formula & symmetry & case & theory & remark & result \\
\hline
a 6-atom Ni cluster on α-cristobalite SiO2(101) with 4.9 single silanols per nm² & - & lowest form found, unreacted with the surface & r2SCAN+rVV10 & this method missed its lab check; may include a change of the surface itself; rests on an intact structure that is metastable against reacting with the surface & energy per atom to break the cluster up completely into isolated adatoms on the surface 1.53 eV; detachment energy of one atom to an isolated adatom 2.10 eV; energy per metal atom referenced to the bulk phase of the metal 2.14 eV; per-atom atomisation energy of the adsorbed cluster into gas-phase atoms, leaving the clean slab 2.71 eV; energy required to break up into separate 4- and 2-atom clusters on the surface 2.97 eV; energy required to break up into separate 3- and 3-atom clusters on the surface 3.36 eV \\
indium gallium zinc oxide (InGaZnO4) & P2/m, monoclinic & N_i defect, Ga and Zn ordered in rows, charge +3, C1 symmetry, local vibrational mode: the highest of 3 found about its light atoms, mainly a stretch of O-N & r2SCAN & its lab check passed, but had no case like this; further local modes may be missing & Δω_harm (¹⁴N → ¹⁵N at the defect N) -25.7 1/cm; Δω_harm (¹⁶O → ¹⁸O at an O site 1.25 Å from the defect N) -28.3 1/cm \\
hydroxylated (-111) surface of monoclinic HfO2 with 2.3 terminal OH/nm² and 2.3 bridging OH/nm² & - & band of the symmetric C-H stretch of CH3 bonded to Si (3 modes per cell) at the reacting site after the step O-H* + SiMe3(NMe2) → O-SiMe3* + HNMe2, 1.3 nm² cell & PBEsol & not checked against measurements; the product may have lower forms & per-cell infrared absorption intensity for light polarized normal to the surface 1.2 km/mol \\